| Formula | Symmetry | Functional | Result | measured |
|---|---|---|---|---|
| trigonal Li<sub>3</sub>MnAl<sub>2</sub>NbO<sub>7</sub> | P3m1, trigonal | r2SCAN+U | density 4.40 g/cm³; energy above competing phases 49 meV/atom | - |
| tetragonal Y<sub>4</sub>B<sub>3</sub> | I4/mmm, tetragonal | DFT (r2SCAN) | largest atomic moment 0.09 μB; magnetisation 0.00 T; size of the spin polarisation at Fermi level 0.00 %; lead of parallel spins over the best other order -31 meV per magnetic atom | - |
| triclinic Fe<sub>2</sub>(SeO<sub>3</sub>)<sub>3</sub> (ferric selenite) | P1, triclinic | r2SCAN+U+rVV10 | energy of formation -1.06 eV/atom | Fe2(SeO3)3 (phase not stated): formation enthalpy = -1706.2 kJ/mol (298 K) |
| monoclinic La<sub>2</sub>NiO<sub>3</sub>(O<sub>2</sub>) | Cc, monoclinic | r2SCAN+U | net moment 0.00 μB/atom | - |